Calculated properties

formula, system, theory, remark, Arrhenius activation energy for reaction from the adsorbed state (250 °C) [eV], "common logarithm of the forward reaction rate coefficient (per second, from the adsorbed state) at 250 °C", "log10(r_fwd / s⁻¹) per site at 250 °C, reverse reaction neglected"
a-SiO2 with an OH site density of 4.1 sites/nm², "reaction [C11H19O2]* + RuO4 → [C11H19O2]O2RuO2* at a full inhibitor layer of 2,2,6,6-tetramethyl-3,5-heptanedione (enol) (bound by Hthd + OH* → C11H19O2* + H2O; 1.4 per nm²), less one molecule per cell,, 1.45 nm² cell, gas at 10 Pa", transition-state theory on HSE06-D3(BJ)//r2SCAN+rVV10, not checked against measurements; an unconfirmed saddle; one patch of a glass that a learned potential made; the slab has a lower form; with estimated vibrations, 0.37, 8.2, 1.7